DFT results

Crystal; System; Functional; Remark; Lowest-energy removal cost among the sites examined, any ligands taken off the surface [eV]
initially bare Si0.5Ge0.5(100), with buckled dimers (p(2×2)), after adsorbing 8.2 Br per nm²; removal of one surface atom as SiBr3(g), 1.23 nm² cell; r²SCAN+rVV10; "not checked against measurements; a rebuilt layer, which a real surface needn't reach; an upper bound; one random arrangement of the alloy"; 2.22
initially clean m-HfO₂(1̄11) after O → 2 F exchange at 1.5 O sites per nm²; removal of one surface atom as HfF4(g), 1.31 nm² slab cell; HSE06//r²SCAN+rVV10; "not checked against measurements; an upper bound"; 6.85
bare Cu(111) following fluorine adsorption, 4.6 × 10¹⁴ cm⁻² F added; removal of one surface atom as CuF(g), 0.66 nm² slab cell; rev-vdW-DF2//r²SCAN+rVV10; "not checked against measurements; an upper bound"; 3.66
siloxane-bridged α-quartz SiO₂(0001) with 7.0 HCl/nm² adsorbed on the bare surface; removal of one surface atom as SiCl4(g), 1.44 nm² slab cell; rev-vdW-DF2//r²SCAN+rVV10; "not checked against measurements; a rebuilt layer, which a real surface needn't reach; an upper bound"; 2.53
bare Al(110) following oxygen adsorption, 8.9 × 10¹⁴ cm⁻² O added; removal of one surface atom as AlO(g), 0.90 nm² slab cell; rev-vdW-DF2//r²SCAN+rVV10; "not checked against measurements; a rebuilt layer, which a real surface needn't reach; an upper bound"; 5.55
bare Mo(110) following fluorine adsorption, 28.6 × 10¹⁴ cm⁻² F added; removal of one surface atom as MoF6(g), 0.84 nm² slab cell; RPBE//r²SCAN+rVV10; "not checked against measurements; a rebuilt layer, which a real surface needn't reach; an upper bound"; 0.17
Si(111), with one Cl on each top Si atom, after adsorbing 6.9 Cl per nm²; removal of one surface atom as SiCl3(g), 1.15 nm² cell; rev-vdW-DF2//r²SCAN+rVV10; "not checked against measurements; a rebuilt layer, which a real surface needn't reach; an upper bound"; 1.85
initially bare cubic TaN(100), after adsorbing 7.8 Cl per nm²; removal of one surface atom as TaCl5(g), 0.77 nm² cell; RPBE//r²SCAN+rVV10; "not checked against measurements; an upper bound; r2SCAN+rVV10's magnetism here may be an artefact; the starting surface has a lower form"; 2.02